Computed values

## tetragonal Ti3HfCN3 [P4/mmm], +4.5% [110] uniaxial strain
rev-vdW-DF2 results
electronic density of states near the Fermi level (within about 0.2 eV): 0.401 states/eV per atom

## NiAs-type aluminium arsenide [P63/mmc], ε_biax = +2% in the (0001) plane, all other strains zero
r²SCAN results
electronic density of states near the Fermi level (within about 0.2 eV): 0.139 states/eV per atom
energy relative to the unstrained structure: 9.314 meV/atom
average in-plane normal stress (+ tensile, − compressive): 4.011 GPa

## tetragonal LaPtAuPb2 [P4/nmm]
MS-PBEl results
electronic density of states near the Fermi level (within about 0.2 eV): 0.424 states/eV per atom

## rhombohedral Cu2MoCl6 [R-3], (0001) in-plane biaxial strain of +0.75%
rev-vdW-DF2 results
electronic density of states near the Fermi level (within about 0.2 eV): 0.494 states/eV per atom
spin polarization P close to the Fermi level: 99.99 %
maximum atom-resolved spin moment: 1.751 Bohr magnetons
energy relative to the unstrained structure: 0.246 meV/atom
average in-plane normal stress (+ tensile, − compressive): 0.469 GPa